Computed values

bare monoclinic ZrO2(-111), C atom (in C3H8N; bonded to 3 H and N) of the adsorbed product of the step Hf(NEtMe)4 → Hf(NEtMe)3* + NEtMe*, coverage 0.75 per nm² by HSE06 ΔSCF on r2SCAN+rVV10 geometries (remark: not checked against measurements; the product may have lower forms) → binding-energy offset of the C 1s photoemission line from that of C bonded to one N and 3 H in Hf(NMeEt)4 gas -0.72 eV
freestanding (101)-oriented tetragonal Hf0.5Zr0.5O2 (P42/nmc) thin film with a thickness of 5 cation layers, cations ordered in alternating Hf and Zr planes, 3 H2O added to each face of the 45 Å² surface cell, Miller indices for a 3.6 × 3.6 × 5.2 Å cell by one-shot HSE06 on r2SCAN+rVV10 orbitals and geometries (remark: not checked against measurements; it may have no barrier to the lower form; sensitive to the arrangement of H; only metastable; the k-mesh can miss a band edge) → ionisation potential referenced to the higher of the two faces' vacuum levels 7.27 eV, surface ionization potential on the side where the vacuum level lies lower 6.97 eV, electron affinity χ on the side with the higher vacuum level 1.04 eV, electron affinity χ at the face with the lower vacuum level 0.75 eV, calculated E_gap (counting any surface states) 6.23 eV
InGaZnO4 (#10), complex of a Si substitutional on Ga and an In vacancy defect, Ga and Zn ordered in rows, charge -2, on the In site with 6 O at 2.15 to 2.21 Å, atom: O with 1 Si at 1.65 Å and 2 Zn at 2.04 to 2.05 Å, 1.7 Å from the defect by PBEsol ΔSCF on r2SCAN geometries (remark: such values missed their lab check) → ΔE_B(O 1s) relative to the same site in the perfect lattice 0.08 eV, ΔE_B(O 1s) relative to the perfect-crystal O site average 0.17 eV
the gas-phase reaction Sn(thd)2 → Sn(thd) + thd, thd: 2,2,6,6-tetramethyl-3,5-heptanedionato by a collision-limit estimate on r2SCAN-D4//PBE0-D3(BJ) (remark: not checked against measurements) → common logarithm of an upper bound on the high-pressure-limit rate constant in s⁻¹ at 200 °C -17.9, common logarithm of an upper bound on the high-pressure-limit rate constant in s⁻¹ at 300 °C -11.0, common logarithm of an upper bound on the high-pressure-limit rate constant in s⁻¹ at 400 °C -6.1
CaF2 (#225), P substitutional on F by DD-RSH-CAM → nearest-neighbour P–Ca distance, charge state -2 2.54 angstrom, off-center displacement of P (charge state -2) 0.69 angstrom
the gas-phase reaction In(dmp) → In + dmp, dmp: 3-dimethylaminopropyl by CCSD(T)//PBE0-D3(BJ) (remark: not checked against measurements; spin-orbit coupling is treated only roughly) → bond-breaking enthalpy at 298 K 243.3 kJ mol⁻¹
amorphous indium gallium zinc oxide with an atomic ratio of In:Ga:Zn = 1:2:1, O atom (bonded to 2 In and 1 Ga at 1.83 to 2.09 Å), defect-free, melt-quenched sample 1 by LAK on r2SCAN geometries (remark: such values missed their lab check; a learned potential made the glass) → ¹⁷O NMR quadrupolar coupling parameter C_Q 4.74 MHz
4H-SiC (P63mc), interstitial Si, in its lowest form at each charge by DFT-r2SCAN (remark: not checked against measurements) → (2+/0) charge transition level above the VBM 1.91 eV, pressure coefficient of ε(+2/0) − E_V 11 meV/GPa, linear pressure coefficient of E_CBM − ε(+2/0) -9 meV/GPa
gaseous bis(trimethylsilyl)tellurium (Te(SiMe3)2), Si atom (bonded to 3 C and Te; one of 2 alike), in the isolated-molecule limit by HSE06 ΔSCF on r2SCAN+rVV10 geometries (remark: its lab check passed, but lacked some of these elements) → vacuum-referenced Si 2p3/2 core-level binding energy calibrated against one experimental peak 105.93 eV, Si 2p3/2 BE shift from Si with 4 bonded H neighbors in SiH4 vapor -1.17 eV
CoSi2 (Fm-3m), fluorite-type structure, under a constant hydrostatic pressure of 4 GPa, in shear on (001) along [110], other stresses relaxed, stress and strain counted from the hydrostatic state by DFT-r2SCAN → shear force per unit deformed area at 1.4% shear strain 1.47 GPa, shear force per unit deformed area at 3.5% shear strain 3.70 GPa, shear force per unit deformed area at 7% shear strain 7.17 GPa, shear force per unit deformed area at 10.5% shear strain 9.89 GPa
adsorbed Si atom on Al3Sc(111) with mixed Al–Sc termination, Si coverage 1.1 atoms/nm², lowest-energy site by rev-vdW-DF2 → maximum relaxation distance of any host atom 0.47 angstrom, host strain energy E_strain 0.71 eV
Ru (P63/mmc), in uniaxial strain normal to (0001), lateral lattice held by DFT-r2SCAN (remark: not checked against measurements; in r2SCAN an instability sets in before the peak) → theoretical strength σ_th without Poisson contraction (uniaxial strain, first Cauchy stress peak) 57.4 GPa, engineering strain at the peak of the tensile stress–strain curve 18 %, ideal strength normalized by the longitudinal modulus 0.084
the reaction Rh(C2H4)2(Cp)* + H* → Rh(C2H4)2* + CpH* on Rh(111) precovered with 5.1 H per nm², 1.57 nm² cell by harmonic transition-state theory on rev-vdW-DF2 (remark: this method missed its lab check on clean surfaces' barriers; the barrier may be too low, as DFT didn't follow the whole path; DFT didn't follow the whole path; may be too fast, as any rise to the separated fragments isn't counted) → log10 k_fwd (s⁻¹ per site, unit coverages) at 200 °C 2.3, log10 k_fwd (s⁻¹ per site, unit coverages) at 300 °C 4.2, log10 k_fwd (s⁻¹ per site, unit coverages) at 400 °C 5.6
Ti5Si3 (#193), Al diffusing by the vacancy mechanism, substituting for Ti, as a complex with a vacant Ti site by optB86b-vdW on r2SCAN geometries (remark: not checked against measurements) → vacancy–solute binding energy, positive for attraction 0.24 eV
HF precursor or reactant on a fluorinated monoclinic HfO2(-111) surface with 18.3 fluorine atoms per nm², molecular adsorption, coverage 0.76 nm⁻² by rev-vdW-DF2//r2SCAN+rVV10 (remark: not checked against measurements; the surface is metastable, as it has a lower form; a bond of the surface opens) → E_ads (negative for stable adsorption) -0.62 eV
titanium-doped wurtzite Al0.67Sc0.33N (12.5% of the cation sites) with 4.17% compensating cation vacancies, zero external stress, random alloy modelled by one Al24Sc16Ti6N48 SQS by r2SCAN+rVV10 → mean in-plane Born effective charge of N (plane normal to c) -2.87 e, mean Z*_33 of N (3 ∥ c) -3.13 e
Cl/NH-terminated β-Si3N4(0001) (6.0 Cl nm⁻², 6.0 NH nm⁻²), reaction Cl* + SiMe3(NMe2) → NMe2* + SiMe3Cl (SiMe3(NMe2) = (dimethylamino)trimethylsilane), 1.50 nm² supercell, gas pressure 10 Pa by transition-state theory on optB88-vdW//r2SCAN+rVV10 (remark: not checked against measurements) → decadic logarithm of the rate constant for release of the gaseous product from the surface in s⁻¹ at 250 °C 12.6
Si(111) surface with all other surface sites capped by H, reaction Br* + H* → HBr(g) (recombinative desorption) at two neighbouring top atoms (Si-Br and Ge-H), periodic surface cell, 1.15 nm² by RPBE//r2SCAN+rVV10 (remark: not checked against measurements; a state with two lone dangling bonds may have a lower, spin-polarized form) → E_rxn to fully separated products 2.50 eV, reaction energy ΔE before by-product desorption, products adsorbed 2.36 eV, desorption energy E_des (gaseous product) 0.13 eV
amorphous In-Ga-Zn oxide (In:Ga:Zn = 1:1:2), O atom (bonded to 1 In and 3 Zn; to 1 In and 2 Zn without the defect; 2.60 Å from the defect) at interstitial H (charge -1; as H on metal; nearest metals Zn at 1.7 Å, In at 1.9 Å, Zn at 2.3 Å, Zn at 2.9 Å and Ga at 3.1 Å) by DFT-r2SCAN (remark: such values missed their lab check; a learned potential made the glass; usually not the lowest form at this charge; includes a lasting rearrangement of the glass) → ¹⁷O NMR quadrupolar coupling parameter C_Q 1.57 MHz, asymmetry η_Q of the quadrupole coupling tensor 0.59
gas-phase reaction Ir(allyl)(cod) + NH3 → Ir(NH2)(cod) + propene, cod: 1,5-cyclooctadiene by transition-state theory on ωB97M(2)//PBE0-D3(BJ) (remark: not checked against measurements; the saddle lies below the separated products; a species has a lower, rearranged form; the barrier from the reactants' complex may be much higher) → log10 of the pseudo-first-order rate coefficient (s⁻¹) at 200 °C under 100 Pa of the co-reactant -5.1, log10 of the pseudo-first-order rate coefficient (s⁻¹) at 300 °C under 100 Pa of the co-reactant -3.9, log10 of the pseudo-first-order rate coefficient (s⁻¹) at 400 °C under 100 Pa of the co-reactant -3.0
dissociation of TeCl(SH) into Te(SH) and Cl in the gas phase by CCSD(T)//ωB97X-D3(BJ) (remark: not checked against measurements) → energy required to break the bond at T = 0 K 2.55 eV
AlN(0001) with three NH2 and one NH3 per four surface Al atoms, reaction N-H* + Ru(PhEt)(Et-chd) → N-Ru(Et-chd)(PhEt·H)* (Ru(PhEt)(Et-chd) = (1-ethyl-1,4-cyclohexadiene)(ethylbenzene)ruthenium), simulation cell cross-section 1.00 nm² by r2SCAN+rVV10 (remark: not checked against measurements; includes a surface proton's move; the polar slab has an unscreened field) → final-state energy with products adsorbed, relative to reactants at infinite separation 0.90 eV
gaseous Rh(OH), name: hydroxorhodium by PBE0-D3(BJ)//ωB97X-D3(BJ) (remark: the singlet is spin-contaminated, so the true gap is probably about twice this) → singlet–triplet electronic energy gap (E_S − E_T) 0.28 eV
ZrN (amorphous), prepared by the melt-quenching technique by LDA on PBEsol geometries (remark: a learned potential made the glass) → DOS at E_F 0.37 states/(eV atom), energy above the Fm-3m crystal 0.551 eV/atom